Simulation summary

gaseous Hf(MeCp)2⁻, quartet, anion of: bis(methylcyclopentadienyl)hafnium; ωB97X-D3(BJ) (remark: more diffuse functions might bind the anion more); Hirshfeld charge on the Hf atom 0.03 e; Hirshfeld charge on each methylcyclopentadienyl ligand -0.52 e; Hirshfeld spin population on the Hf atom 1.92; Hirshfeld spin population on each methylcyclopentadienyl ligand 0.54
gaseous Hf(NMe2)2(OMe), name: bis(dimethylamido)(methoxo)hafnium; ωB97X-D3(BJ); Hirshfeld charge on the Hf atom 0.56 e; Hirshfeld charge on each dimethylamido ligand -0.17 e; Hirshfeld charge on the methoxo ligand -0.23 e; Hirshfeld spin population on the Hf atom 0.93; Hirshfeld spin population on each dimethylamido ligand 0.03; Hirshfeld spin population on the methoxo ligand 0.02
gaseous HfCl4(OH2), name: aquatetrachlorohafnium; ωB97X-D3(BJ); Hirshfeld charge on the Hf atom 0.59 e; least positive Hirshfeld charge on one Cl atom -0.22 e; most positive Hirshfeld charge on one Cl atom -0.19 e; Hirshfeld charge on the aqua ligand 0.22 e
gaseous HfH3(SH)⁻, doublet, anion of: trihydrido(sulfanyl)hafnium; ωB97X-D3(BJ); Hirshfeld charge on the Hf atom 0.14 e; Hirshfeld charge on each lone H on the central Hf -0.26 e; Hirshfeld charge on the sulfanyl ligand -0.36 e; Hirshfeld spin population on the Hf atom 0.85; Hirshfeld spin population on each lone H on the central Hf 0.02; Hirshfeld spin population on the sulfanyl ligand 0.08
gaseous HfCpMe2⁻, singlet, anion of: (cyclopentadienyl)dimethylhafnium; ωB97X-D3(BJ); Hirshfeld charge on the Hf atom 0.26 e; Hirshfeld charge on the cyclopentadienyl ligand -0.50 e; Hirshfeld charge on each methyl ligand -0.38 e
gaseous HfCpCl⁺, doublet, cation of: chloro(cyclopentadienyl)hafnium; ωB97X-D3(BJ); Hirshfeld charge on the Hf atom 0.89 e; Hirshfeld charge on the cyclopentadienyl ligand 0.22 e; Hirshfeld charge on the Cl atom -0.11 e; Hirshfeld spin population on the Hf atom 0.86; Hirshfeld spin population on the cyclopentadienyl ligand 0.13; Hirshfeld spin population on the Cl atom 0.01
gaseous Hf(NMe2)3(OH)⁻, doublet, anion of: tris(dimethylamido)(hydroxo)hafnium; ωB97X-D3(BJ) (remark: more diffuse functions might bind the anion more; the ion is at best metastable); Hirshfeld charge on the Hf atom 0.43 e; least positive Hirshfeld charge on one dimethylamido ligand -0.43 e; most positive Hirshfeld charge on one dimethylamido ligand -0.33 e; Hirshfeld charge on the hydroxo ligand -0.35 e; Hirshfeld spin population on the Hf atom 0.64; lowest Hirshfeld spin population on one dimethylamido ligand 0.04
gaseous HfCl4(thf)⁻, doublet, anion of: tetrachloro(tetrahydrofuran)hafnium; ωB97X-D3(BJ); Hirshfeld charge on the Hf atom 0.33 e; least positive Hirshfeld charge on one Cl atom -0.36 e; most positive Hirshfeld charge on one Cl atom -0.34 e; Hirshfeld charge on the tetrahydrofuran ligand 0.05 e; Hirshfeld spin population on the Hf atom 0.78; lowest Hirshfeld spin population on one Cl atom 0.03
gaseous HfMe(NMe2)⁻, doublet, anion of: (dimethylamido)(methyl)hafnium; ωB97X-D3(BJ) (remark: more diffuse functions might bind the anion more); Hirshfeld charge on the Hf atom -0.20 e; Hirshfeld charge on the methyl ligand -0.41 e; Hirshfeld charge on the dimethylamido ligand -0.40 e; Hirshfeld spin population on the Hf atom 0.96; Hirshfeld spin population on the methyl ligand 0.01; Hirshfeld spin population on the dimethylamido ligand 0.02
gaseous HfF2(OH)2⁻, doublet, anion of: difluorodihydroxohafnium; ωB97X-D3(BJ) (remark: the ion is at best metastable); Hirshfeld charge on the Hf atom 0.38 e; least positive Hirshfeld charge on one F atom -0.38 e; most positive Hirshfeld charge on one F atom -0.36 e; Hirshfeld charge on each hydroxo ligand -0.32 e; Hirshfeld spin population on the Hf atom 0.92; Hirshfeld spin population on each F atom 0.02
gaseous HfCl3(OiPr)⁺, doublet, cation of: trichloro(isopropoxo)hafnium; ωB97X-D3(BJ); Hirshfeld charge on the Hf atom 0.78 e; Hirshfeld charge on each Cl atom -0.10 e; Hirshfeld charge on the isopropoxo ligand 0.52 e; Hirshfeld spin population on the Hf atom 0.02; Hirshfeld spin population on each Cl atom 0.00; Hirshfeld spin population on the isopropoxo ligand 0.95
gaseous HfMeF3⁺, doublet, cation of: trifluoro(methyl)hafnium; ωB97X-D3(BJ); Hirshfeld charge on the Hf atom 1.22 e; Hirshfeld charge on the methyl ligand 0.40 e; Hirshfeld charge on each F atom -0.20 e; Hirshfeld spin population on the Hf atom 0.21; Hirshfeld spin population on the methyl ligand 0.78; Hirshfeld spin population on each F atom 0.00